Crystal	Symmetry	Case	Theory	Remark	Result
hexagonal CaRh3Ge2	P6/mmm	-1% [0001] uniaxial strain	r2SCAN meta-GGA	-	energy difference ΔE with respect to the unstrained lattice 1.327 meV per atom; applied uniaxial stress (σ > 0 for tension) -2.451 GPa
Pb2ScBiO6	R-3	-0.75% uniaxial strain along [0001]	r2SCAN meta-GGA	-	energy difference ΔE with respect to the unstrained lattice 0.276 meV per atom; applied uniaxial stress (σ > 0 for tension) -1.129 GPa
wurtzite-stannite Ag2HgSnSe4	-	+3% [010] uniaxial strain	r2SCAN meta-GGA	-	energy difference ΔE with respect to the unstrained lattice 2.775 meV per atom; applied uniaxial stress (σ > 0 for tension) 1.093 GPa
cubic zinc peroxide	-	+3% [111] uniaxial strain	DFT (PBEsol)	-	energy difference ΔE with respect to the unstrained lattice 4.649 meV per atom; applied uniaxial stress (σ > 0 for tension) 5.533 GPa
tetragonal HfAu5Zn4	P4/mmm	biaxially strained by +1% in the (001) plane	DFT (PBEsol)	doubtful	energy difference ΔE with respect to the unstrained lattice 1.137 meV per atom
tetragonal FeCo8	I4/mmm	[100] axis strained by +1.6%, remaining dimensions unchanged	DFT (PBEsol)	doubtful	energy difference ΔE with respect to the unstrained lattice 3.057 meV per atom
monoclinic ordered Ba0.75Sr0.25PdTe	C2	biaxially strained by +1.5% in the (010) plane	r2SCAN meta-GGA	-	energy difference ΔE with respect to the unstrained lattice 3.357 meV per atom; mean biaxial stress (tension positive) 1.272 GPa
orthorhombic ordered Sn0.4Ge0.3Si0.3	Imm2	biaxially strained by -3% in the (001) plane	PET-OMat-S (machine-learned potential)	-	energy difference ΔE with respect to the unstrained lattice 13.56 meV per atom; mean biaxial stress (tension positive) -2.693 GPa
tetragonal ZnGa3	P4/mmm	+1% [110] uniaxial strain	r2SCAN meta-GGA	doubtful	energy difference ΔE with respect to the unstrained lattice 0.554 meV per atom
triclinic C8H8O2Te2	P-1	biaxially strained by -1% in the (001) plane	r2SCAN+D3(BJ)-ATM	-	energy difference ΔE with respect to the unstrained lattice 0.212 meV per atom; mean biaxial stress (tension positive) -0.274 GPa
orthorhombic ordered Mg0.25Zn0.75S0.25Te0.75	Amm2	+2% [100] uniaxial strain	PET-OMat-S (machine-learned potential)	-	energy difference ΔE with respect to the unstrained lattice 1.747 meV per atom; applied uniaxial stress (σ > 0 for tension) 0.972 GPa
monoclinic C5FeO5	C2/c	biaxially strained by -1.2% in the (100) plane	r2SCAN+D3(BJ)	-	energy difference ΔE with respect to the unstrained lattice 0.273 meV per atom; mean biaxial stress (tension positive) -0.254 GPa
wolframite-type gallium tantalate	-	biaxially strained by +3% in the (001) plane	r2SCAN meta-GGA	-	energy difference ΔE with respect to the unstrained lattice 20.65 meV per atom; mean biaxial stress (tension positive) 9.750 GPa
tetragonal In6GaBi	P4/mmm	biaxially strained by +3% in the (100) plane	BLYP	doubtful	energy difference ΔE with respect to the unstrained lattice 0.896 meV per atom
HfTiCr4	Pmma	-3% uniaxial strain along [100]	PET-OMat-S (machine-learned potential)	-	energy difference ΔE with respect to the unstrained lattice 7.236 meV per atom; applied uniaxial stress (σ > 0 for tension) -5.588 GPa
tetragonal Sc3CoAg2	P4/mmm	biaxially strained by +2.25% in the (001) plane	PET-OMat-S (machine-learned potential)	-	energy difference ΔE with respect to the unstrained lattice 4.875 meV per atom; mean biaxial stress (tension positive) 1.931 GPa
monoclinic Hf3PtS2Se6	P2/m	[010] axis strained by +1%, remaining dimensions unchanged	PET-OMat-S+D3(BJ) (machine-learned potential)	-	energy difference ΔE with respect to the unstrained lattice 0.905 meV per atom; applied uniaxial stress (σ > 0 for tension) 1.266 GPa
InSe	C2/m	-0.5% biaxial strain in the (100) plane	HSE06+D3	-	energy difference ΔE with respect to the unstrained lattice 0.221 meV per atom; mean biaxial stress (tension positive) -0.228 GPa
tetragonal Ca2MgNi4Al3	P-4m2	+1.6% [001] uniaxial strain	PET-OMAD-S (machine-learned potential)	-	energy difference ΔE with respect to the unstrained lattice 0.534 meV per atom; applied uniaxial stress (σ > 0 for tension) 0.639 GPa
tetragonal Zr5Ni4Al	P4/m	+1.6% [110] uniaxial strain	EAM (force field)	-	energy difference ΔE with respect to the unstrained lattice 0.570 meV per atom; applied uniaxial stress (σ > 0 for tension) 0.679 GPa
cubic Cu7Cd	Fm-3m	[001] axis strained by +1.5%, remaining dimensions unchanged	PET-OMat-S (machine-learned potential)	-	energy difference ΔE with respect to the unstrained lattice 1.319 meV per atom; applied uniaxial stress (σ > 0 for tension) 2.136 GPa
monoclinic MnNiV2O7	C2	[001] axis strained by -4.5%, remaining dimensions unchanged	MACE-MPA-0 (machine-learned potential)	not the ground state	energy difference ΔE with respect to the unstrained lattice 14.91 meV per atom; applied uniaxial stress (σ > 0 for tension) -8.430 GPa
In2GaAlO6	Cm	-0.5% biaxial strain in the (010) plane	SevenNet-0 (machine-learned potential)	-	energy difference ΔE with respect to the unstrained lattice 0.446 meV per atom; mean biaxial stress (tension positive) -1.171 GPa
rhombohedral Mg7Se5Te2	R3m	-1% [11-20] uniaxial strain	PET-OMat-S (machine-learned potential)	-	energy difference ΔE with respect to the unstrained lattice 0.364 meV per atom; applied uniaxial stress (σ > 0 for tension) -0.410 GPa